DFT results

| Crystal | Space group | Method | Average volume per atom [Å³ per atom] |
|---|---|---|---|
| TaTeS | P-3m1 | r2SCAN+D4 | 23.8 |
| ordered ZnTe<sub>0.2</sub>Se<sub>0.8</sub> | I-4, No. 82 | r²SCAN | 23.8 |